{"compound": "Mg3MoN4", "space_group": "Pmn2_1", "method": "r2SCAN", "remark": "without LO-TO splitting", "highest zone-center phonon frequency [cm-1]": 882}